free-standing 1H-WSe2 monolayer with one top-face Se monovacancy and a single Cl atom on the sheet | r²SCAN+rVV10 (remark: barely checked against measurements) | binding energy Eb at the lowest-energy site (with respect to the isolated atom, positive for binding) 2.99 eV | relative energy at the most stable site, ½ Cl2 reference -1.70 eV | deepest-site energy referenced to an adatom on the defect-free sheet -2.03 eV
C_O-F complex near the a-SiO2/a-InGaZnO4 interface, 1.7 Å deep in a-InGaZnO4, measured from interface 1 | hybrid DFT (HSE06) (remark: one site in one model; one charge is only metastable; the passivant doesn't stay bonded at the defect; includes a wider rearrangement of the stack; an unsure charge correction; this method missed its lab check) | trap energy ET − EV for the +5/+4 transition, with respect to the a-InGaZnO4 valence band 4.36 eV | trap energy ET − EV for the +3/+2 transition, with respect to the a-InGaZnO4 valence band 4.56 eV
fourth intermediate in the aqueous cleavage of the Si-N bond of Si(NHSiH3)2(NH2)-NHSiH3 (a cluster model of silicon nitride) by HF, 3 further explicit waters, etchant at 1 mol/L, associative path; at this point: adduct | B3LYP-D4/C-PCM | Si–N_LG distance (LG: leaving group) 2.042 angstrom | new-bond length d(Si–F) 1.735 angstrom | entering group–reaction centre–leaving group bond angle 180 deg
a-In-Zn-O (cation ratio In:Zn = 2:1), O atom (bonded to 3 In and 1 Zn at 2.04 to 2.27 Å), pristine structure from quench run 8 | LAK on r²SCAN geometries (remark: such values missed their lab check; a learned potential made the glass) | NQCC C_Q for ¹⁷O 2.10 MHz
dimerized Ge(100)-(2×1) with one terminal Ge-Br bond per dimer atom, etch step (*Ge)2(*GeBr)GeBr + HF(g) → (*Ge)2(*GeBr)GeF + HBr(g) (HF replacing Br), periodic slab with a lateral area of 1.28 nm² | HSE06-D3(BJ)//r²SCAN+rVV10 (remark: its k-points omit Γ, so the gap may be too wide) | vacuum-aligned lowest unoccupied level of the product slab, free of gaseous products -4.75 eV
zincblende GaAs in F-43m, cubic, zinc interstitial, charge state +1, 1 unpaired electron, free-carrier scattering neglected | r²SCAN + T-matrix and Boltzmann transport (remark: this method missed its lab check on dopants that give free carriers; the defect's scattering is probably a little low; leaves out scattering by the defect's spin or reorientation) | phonon thermal conductivity at room temperature and a defect density of 1 × 10¹⁷ cm⁻³ 42.5 W/m·K | lattice thermal conductivity (LTC) with 1 × 10^18 defects/cm^3 at room temperature 42.0 W/m·K | kL (300 K, defect conc. 1e19 cm⁻³) 38.3 W/m·K | lattice heat conductivity for 1 × 10²⁰ defects per cubic centimetre at room temperature 25.1 W/m·K | κph (T = 300 K, n_def = 1 × 10²¹ cm⁻³) 10.7 W/m·K
a-In-Zn-O (cation ratio In:Zn = 1:2), O atom (bonded to 2 In and 1 Zn; to 3 In and 1 Zn without the defect; 2.91 Å from the defect) at interstitial H (charge +1; as a hydroxyl; nearest metals Zn at 2.5 Å, Zn at 2.5 Å, Zn at 2.7 Å, Zn at 2.7 Å and In at 2.8 Å) | LAK on r²SCAN geometries (remark: such values missed their lab check; a learned potential made the glass) | NQCC C_Q for ¹⁷O -1.96 MHz
aqueous oxidation of the Si-H bond of SiH2(CH3)-H (a cluster model of hydrogen-rich SiC or SiCO) by H2O2, oxidation in a single elementary step, 1 molar etchant, 3 more waters included explicitly | DLPNO-CCSD(T)/CBS//B3LYP-D4 plus ωB97M-V/SMD solvation (remark: this method missed its lab check; the change with temperature is unreliable) | log10 of the Eyring rate constant per bond (s⁻¹) at 80 °C and 1 M etchant -10.2